Calculated properties

KSeO2F [P21/m]
functional: DFT-r2SCAN
electron mass (along a): 0.42 m_e
electron mass (along b): 6.2 m_e

PbNp2Br8 [C2/m]
functional: r2SCAN+rVV10
electron mass (along b): 5.4 m_e
electron mass (at 10° from c): 21 m_e

KNa2Sn2Cl7 [Imm2]
functional: r2SCAN+rVV10
electron mass (along a): 0.21 m_e
electron mass (along c): 1.0 m_e
electron mass (along b): 13 m_e

CuCrF5 [C2/m]
functional: r2SCAN+U
electron mass (along b): 1.2 m_e
electron mass (at 2° from a): 25 m_e

CsDySnI6 [P312]
functional: r2SCAN+rVV10
electron mass (in the ab plane): 1.6 m_e
electron mass (along c): 7.7 m_e

CaHCl3 [P21/c]
functional: r2SCAN+rVV10
electron mass (at 6° from the normal to the bc plane): 6.2 m_e
electron mass (at 6° from c): 6.7 m_e
electron mass (along b): 7.4 m_e

Mn3FeSn2(PO4)6 [P1]
functional: r2SCAN+U
electron mass (at 12° from [01−1]): 3.4 m_e
electron mass (at 4° from a): 4.7 m_e
electron mass (at 13° from [1−1−1]): 17 m_e

Tl6TeO6 [R-3]
functional: DFT-r2SCAN
electron mass (in the ab plane): 0.88 m_e
electron mass (along c): 0.69 m_e

Y2UPuO8 [Pmmm]
functional: DFT-r2SCAN
electron mass (along a): 1.2 m_e
electron mass (along b): 24 m_e

alpha-KrF2
functional: r2SCAN+rVV10
electron mass (in the ab plane): 3.6 m_e
electron mass (along c): 0.50 m_e

CsKYb2Bi2 [P4mm]
functional: r2SCAN+rVV10
electron mass (in the ab plane): 0.59 m_e
electron mass (along c): 0.54 m_e

Li2MnSiO4 [Pc]
functional: r2SCAN+U
electron mass (along b): 0.50 m_e
electron mass (at 19° from a): 0.52 m_e
electron mass (at 19° from the normal to the ab plane): 0.54 m_e

C20H15NS [P21]
functional: r2SCAN+rVV10
electron mass (at 8° from the normal to the bc plane): 4.5 m_e
electron mass (along b): 7.2 m_e
electron mass (at 8° from c): 9.0 m_e

Cs2Li2HfTe4 [C222]
functional: r2SCAN+rVV10
electron mass (along a): 0.70 m_e
electron mass (along c): 0.92 m_e
electron mass (along b): 2.0 m_e

CsIn2Sn2Cl7 [Imm2]
functional: r2SCAN+rVV10
electron mass (along b): 1.0 m_e
electron mass (along c): 1.4 m_e
electron mass (along a): 1.8 m_e

NaSn2MoF8 [P-1]
functional: r2SCAN+U
electron mass (at 28° from [11−1]): 0.47 m_e
electron mass (at 18° from [1−10]): 0.95 m_e
electron mass (at 12° from c): 1.8 m_e

RbUI2Br8 [P-1]
functional: r2SCAN+rVV10
electron mass (at 16° from [01−1]): 1.2 m_e
electron mass (at 26° from the normal to the bc plane): 7.7 m_e

Cs3Tm2BiTe6 [C2/m]
functional: r2SCAN+rVV10
electron mass (at 9° from the normal to the ab plane): 0.51 m_e
electron mass (along b): 0.64 m_e
electron mass (at 9° from a): 0.74 m_e

NaPtAlO4 [Imma]
functional: DFT-r2SCAN
electron mass (along b): 1.1 m_e
electron mass (along a): 1.3 m_e
electron mass (along c): 1.7 m_e

SnF4 [I41/amd]
functional: DFT-r2SCAN
electron mass (in the ab plane): 0.43 m_e
electron mass (along c): 0.66 m_e

NaAgMn2Cl6 [R3]
functional: r2SCAN+U
electron mass (in the ab plane): 0.39 m_e
electron mass (along c): 0.46 m_e

CsAuF3 [C2/m]
functional: DFT-r2SCAN
electron mass (along c): 0.52 m_e
electron mass (along b): 1.1 m_e

Y2Se3 [C2/m]
functional: r2SCAN+rVV10
electron mass (along [101]): 0.32 m_e
electron mass (along b): 0.35 m_e
electron mass (along [10−1]): 0.75 m_e

Ca2MnBr6 [C2/m]
functional: r2SCAN+U+rVV10
electron mass (along b): 0.66 m_e

CsBiF6 [R-3]
functional: DFT-r2SCAN
electron mass (in the ab plane): 1.3 m_e
electron mass (along c): 1.7 m_e

SrMg5P4 [P-3m1]
functional: DFT-r2SCAN
electron mass (in the ab plane): 0.33 m_e
electron mass (along c): 4.6 m_e

Rb2AgCaCl5 [Cmc21]
functional: r2SCAN+rVV10
electron mass (along a): 0.44 m_e
electron mass (along c): 0.48 m_e
electron mass (along b): 0.58 m_e

Sm2SiO4Te [Pbcm]
functional: DFT-r2SCAN
electron mass (along c): 0.55 m_e
electron mass (along b): 0.63 m_e
electron mass (along a): 7.4 m_e

Co5(P2O7)4 [P-1]
functional: r2SCAN+U
electron mass (along [101]): 45 m_e

RbPbMn2Cl8 [P-3]
functional: r2SCAN+U+rVV10
electron mass (in the ab plane): 1.3 m_e
electron mass (along c): 0.48 m_e

K2Pd3Se4 [Fddd]
functional: r2SCAN+rVV10
electron mass (along c): 0.59 m_e
electron mass (along b): 0.69 m_e
electron mass (along a): 1.2 m_e

Ba3Al2Te6 [C2/c]
functional: r2SCAN+rVV10
electron mass (at 18° from [101]): 0.55 m_e
electron mass (along b): 0.82 m_e
electron mass (at 18° from [10−1]): 2.2 m_e